crystal, space group, theory, remark, result
La2 Sr1 Te4, "I-42d, tetragonal", r²SCAN+rVV10, -, net moment 0.00 μB per atom
Ge1 Mg1 Si1, "Cmcm, orthorhombic", "r²SCAN, with independent particles", -, film's extinction coefficient k at 365 nm 3.75; film's refractive index n at 365 nm 1.88
K1 O2 Sn1 (001) surface, "P21/c, monoclinic", r²SCAN+rVV10, -, surface energy 0.31 J/m²
Sc2 Te1, "Pnma, orthorhombic", "r²SCAN+rVV10, from the optical spectrum", -, plasma energy of the free electrons 1.52 eV
scheelite-type ErVO4, -, r²SCAN, 4f levels left out, theoretical least direct gap 3.04 eV
Er3 Ga1 S6, "Cmc21, orthorhombic", r²SCAN+rVV10, -, static permittivity 12.5
Ni2 P2 Y1 Zr1, "P-3m1, trigonal", r²SCAN, -, density 6.31 g/cm³; energy above competing phases 16 meV/atom; cohesive energy 5.61 eV/atom; states at Fermi level 0.42 per eV per atom
Cu2 Hg1 Se2 Si1 Te2, "C2, monoclinic", HSE06, -, theoretical band gap 0.80 eV